DFT results

Calculations on SrAl2As2 (strontium aluminum arsenide) [#194] with PBEsol+D3 yield a heat of formation of -0.67 eV/atom. With HSE06, we obtain for Heusler HfCo2Sn a heat of formation of -0.52 eV/atom. With LDA, we obtain for YAgSe2 (yttrium silver selenide) [#156] (remark: doubtful: it includes the strain energy of another functional's geometry) a heat of formation of -1.17 eV/atom. Calculations on Ca4AsS2Cl [#139] with PBEsol yield a heat of formation of -1.94 eV/atom. Calculations on Ba2AgCu [R3m] with MACE-MPA-0 (machine-learned potential) yield a heat of formation of -0.14 eV/atom. Calculations on FeGa2Al6 [P-62m] with AM05 yield a heat of formation of -0.13 eV/atom. With HSE06, we obtain for Pb2HgSnTe4 (lead mercury tin telluride) [#160] (remark: doubtful: it includes the strain energy of another functional's geometry) a heat of formation of -0.29 eV/atom. With LDA, we obtain for Sr2AlVO6 (strontium aluminum vanadium oxide) [#225] a heat of formation of -3.29 eV/atom.